Computed values

Compound; Space group; Case; Theory; Remark; Result
MgGaAlO4; C2/m; germanium-on-gallium substitution (Ge_Ga), 1 of 6 replaced; DFT (PBEsol); doubtful: the cell isn't fully relaxed; substitution energy 2.66 eV
Ru5Ni2; R-3m; -; DFT (PBEsol); -; "density of states within about 0.2 eV of the Fermi level 1.299 states/eV per atom; shear modulus (Hill average) 158.0 GPa; Young's modulus (Hill average) 402.9 GPa; elastic constant C11 558.5 GPa; elastic constant C12 210.3 GPa; elastic constant C13 144.2 GPa"
TiRhPtZn (100) surface; I-4m2; 6.0 Å slab; DFT (PBEsol); -; surface energy 2.43 J/m2
Mg3CdO4; Cmmm; mercury-on-cadmium substitution (Hg_Cd), 1 of 4 replaced; SevenNet-l3i5 (machine-learned potential); -; substitution energy 2.29 eV